Calculated properties

When Al1 Mn1 S7 Y3 (space group P6_3) is calculated with r2SCAN meta-GGA (remark: not the ground state), the unit-cell edge length a is 9.681 Å and the cell length c is 6.172 Å. In the lab, it shows a = 9.626, c = 6.12 Å. We ran DFT (PBEsol) on Mn1 Ru2 Sb1 (space group Fm-3m) and found that its unit-cell edge length a is 6.161 Å, its ρ_calc is 10.76 g/cm3, its average nearest-neighbour interatomic distance is 2.668 Å and its mean interatomic distance between antimony and its 8 nearest neighbouring atoms is 2.668 Å. As measured, it has a = 6.201 Å (L21, 298 K).